First-principles data

When Y$_{2}$InS (R$\bar{3}$m, No. 166) is calculated with PET-OMat-S (machine-learned potential), the elastic tensor component C$_{44}$ is 51.00 GPa, the VRH Poisson's ratio is 0.282, the longitudinal acoustic velocity (polycrystalline average) is 4.513 km s⁻¹, the v$_{t}$ (polycrystal) is 2.486 km s⁻¹ and the elastic Debye temperature θ$_{D}$ is 281.5 K.

We ran PET-MAD-S 1.6 (machine-learned potential) on CaSnTe2 (P4/mmm) and found that its elastic tensor component C$_{44}$ is 15.44 GPa, its VRH Poisson's ratio is 0.253, its longitudinal acoustic velocity (polycrystalline average) is 3.740 km s⁻¹, its v$_{t}$ (polycrystal) is 2.151 km s⁻¹ and its elastic Debye temperature θ$_{D}$ is 223.2 K.

We ran MACE-MPA-0 (machine-learned potential) on Sc$_{6}$YInO$_{12}$ (R$\bar{3}$, No. 148) and found that its elastic tensor component C$_{44}$ is 72.63 GPa, its VRH Poisson's ratio is 0.309, its longitudinal acoustic velocity (polycrystalline average) is 7.681 km s⁻¹, its v$_{t}$ (polycrystal) is 4.035 km s⁻¹ and its elastic Debye temperature θ$_{D}$ is 573.7 K.

When In$_{4}$Al$_{2}$PN$_{5}$ (P3m1, No. 156) is calculated with GGA-PBEsol, the elastic tensor component C$_{44}$ is 42.78 GPa, the VRH Poisson's ratio is 0.320, the Vickers hardness predicted by an empirical model is 7.994 GPa, the longitudinal acoustic velocity (polycrystalline average) is 5.952 km s⁻¹, the v$_{t}$ (polycrystal) is 3.064 km s⁻¹ and the elastic Debye temperature θ$_{D}$ is 413.5 K.

When CdPbO3 (R-3) is calculated with GGA-PBEsol, the elastic tensor component C$_{44}$ is 29.91 GPa, the VRH Poisson's ratio is 0.362, the longitudinal acoustic velocity (polycrystalline average) is 4.473 km s⁻¹, the v$_{t}$ (polycrystal) is 2.081 km s⁻¹ and the elastic Debye temperature θ$_{D}$ is 289.9 K.

We ran SG4 on half-Heusler ZrNiGe (F$\bar{4}$3m, No. 216) and found that its elastic tensor component C$_{44}$ is 85.73 GPa, its VRH Poisson's ratio is 0.261, its longitudinal acoustic velocity (polycrystalline average) is 5.985 km s⁻¹, its v$_{t}$ (polycrystal) is 3.404 km s⁻¹ and its elastic Debye temperature θ$_{D}$ is 443.1 K.

We ran GGA-PBEsol on RhIrCu$_{6}$ (P4/mmm, No. 123) and found that its elastic tensor component C$_{44}$ is 102.2 GPa, its VRH Poisson's ratio is 0.373, its longitudinal acoustic velocity (polycrystalline average) is 4.921 km s⁻¹, its v$_{t}$ (polycrystal) is 2.213 km s⁻¹ and its elastic Debye temperature θ$_{D}$ is 324.4 K.

When Cd$_{7}$S$_{3}$SeTe$_{3}$ (R3m, No. 160) is calculated with Stillinger-Weber (force field), the elastic tensor component C$_{44}$ is 25.57 GPa, the VRH Poisson's ratio is 0.272, the longitudinal acoustic velocity (polycrystalline average) is 3.913 km s⁻¹, the v$_{t}$ (polycrystal) is 2.190 km s⁻¹ and the elastic Debye temperature θ$_{D}$ is 236.5 K.

We ran MACE-MPA-0 (machine-learned potential) on ZrCoGe$_{2}$ (P4/nmm, No. 129) and found that its elastic tensor component C$_{44}$ is 88.39 GPa, its VRH Poisson's ratio is 0.253, its longitudinal acoustic velocity (polycrystalline average) is 5.588 km s⁻¹, its v$_{t}$ (polycrystal) is 3.215 km s⁻¹ and its elastic Debye temperature θ$_{D}$ is 419.9 K.

When Be$_{2}$Hg$_{5}$Te$_{7}$ (R3m, No. 160) is calculated with PET-OMat-S (machine-learned potential), the elastic tensor component C$_{44}$ is 14.77 GPa, the VRH Poisson's ratio is 0.318, the longitudinal acoustic velocity (polycrystalline average) is 2.849 km s⁻¹, the v$_{t}$ (polycrystal) is 1.472 km s⁻¹ and the elastic Debye temperature θ$_{D}$ is 153.3 K.

When Mg2BeZnSe4 (I-42m) is calculated with PET-MAD-S 1.6+D3(BJ) (machine-learned potential), the elastic tensor component C$_{44}$ is 32.17 GPa, the VRH Poisson's ratio is 0.309, the longitudinal acoustic velocity (polycrystalline average) is 4.767 km s⁻¹, the v$_{t}$ (polycrystal) is 2.505 km s⁻¹ and the elastic Debye temperature θ$_{D}$ is 295.4 K.

We ran PET-MAD-S 1.6 (machine-learned potential) on Ge4S7Te (R3m) and found that its elastic tensor component C$_{44}$ is 23.42 GPa, its VRH Poisson's ratio is 0.289, its longitudinal acoustic velocity (polycrystalline average) is 4.593 km s⁻¹, its v$_{t}$ (polycrystal) is 2.503 km s⁻¹ and its elastic Debye temperature θ$_{D}$ is 303.0 K.

When BaPdGa3 (I4mm) is calculated with MACE-MPA-0 (machine-learned potential), the elastic tensor component C$_{44}$ is 29.38 GPa, the VRH Poisson's ratio is 0.291, the longitudinal acoustic velocity (polycrystalline average) is 3.459 km s⁻¹, the v$_{t}$ (polycrystal) is 1.878 km s⁻¹ and the elastic Debye temperature θ$_{D}$ is 220.4 K.

We ran GGA-PBEsol on Au2ZnSiTe4 (I-4) and found that its elastic tensor component C$_{44}$ is 27.78 GPa, its VRH Poisson's ratio is 0.340, its longitudinal acoustic velocity (polycrystalline average) is 3.426 km s⁻¹, its v$_{t}$ (polycrystal) is 1.685 km s⁻¹ and its elastic Debye temperature θ$_{D}$ is 184.3 K.

We ran PET-OMat-S (machine-learned potential) on BaSrZnN$_{2}$ (I4mm, No. 107) and found that its elastic tensor component C$_{44}$ is 20.04 GPa, its VRH Poisson's ratio is 0.279, its longitudinal acoustic velocity (polycrystalline average) is 4.427 km s⁻¹, its v$_{t}$ (polycrystal) is 2.452 km s⁻¹ and its elastic Debye temperature θ$_{D}$ is 292.7 K.

We ran vdW-DF2 on Rb$_{4}$ClBr$_{3}$ (Pm$\bar{3}$m, No. 221) and found that its elastic tensor component C$_{44}$ is 3.97 GPa, its VRH Poisson's ratio is 0.288, its longitudinal acoustic velocity (polycrystalline average) is 2.853 km s⁻¹, its v$_{t}$ (polycrystal) is 1.557 km s⁻¹ and its elastic Debye temperature θ$_{D}$ is 149.3 K.